With r²SCAN, we obtain for Y4Rh3Ag [P4/mmm] a spectral extent of optical hyperbolicity of 0.00 eV and an average interband ε₂ between 800 and 2500 nm of 31.

Calculations on tetragonal Mn3RhIr12 [P4/mmm] with r²SCAN yield a bulk modulus of 301 GPa.

With r2SCAN+rVV10, we obtain for monoclinic C16H14CaO8 [C2/c] a hydrogen 1s occupation number per atom of 0.6, a H 1s-band center vs. VBM (occupied states) of -5.66 eV, a carbon 2p occupation number per atom of 2.7, a C 2p-band center vs. VBM (occupied states) of -4.56 eV, an oxygen 2p occupation number per atom of 4.8 and an O 2p-band center vs. VBM (occupied states) of -3.02 eV.

Calculations on Y4ScAl5 [P4/mmm] with r²SCAN yield a reflectivity for light of wavelength 450 nm of 58 %, a reflectivity for light of wavelength 550 nm of 61 %, a reflectivity for light of wavelength 633 nm of 62 % and a reflectivity for light of wavelength 650 nm of 62 %.

Calculations on tetragonal Pd9Pt2Bi [P4/mmm] with r²SCAN yield a mean Pd Bader volume of 15.1 Å³, a mean Pt Bader volume of 17.2 Å³ and a mean Bi Bader volume of 18.0 Å³.

With r²SCAN, we obtain for trigonal Zr2Pd4GaAl [P-3m1] an unscreened Drude ħω_p of 4.56 eV, a smallest principal value of unscreened ħω_p of 3.58 eV, a lowest-energy plasmon of 13.77 eV, an opaque-surface solar absorptance α_sol of 48 %, a daylight transmission at 10 nm thickness of 27 % and a spectral extent of optical hyperbolicity of 0.00 eV.

With r²SCAN, we obtain for orthorhombic Np2PuS6 [Immm] a me* along a of 1.9 m_0.

Calculations on C12H13N3O4S [P-1] with r2SCAN+rVV10 yield a distance to the convex hull of 320 meV atom⁻¹, an atomization energy per atom of 4.77 eV atom⁻¹ and a density ρ of 1.57 g/cm3.